Q: What does PBEsol give for Cr3Te4 (chromium telluride) (No. 12)?
A: The formation energy is -0.11 eV atom⁻¹.